DFT results

Compound, Symmetry, System, Method, Defect formation energy [eV]
gadolinium sulfofluoride, "P4/nmm, tetragonal", "V_F^{0}, 24-atom simulation cell, with respect to the elemental phases", PBEsol, 5.50
Ca3Au4Zn2In2, P-3m1, "neutral Au interstitial, 33-atom cell, from the pure elements", PBEsol, -0.35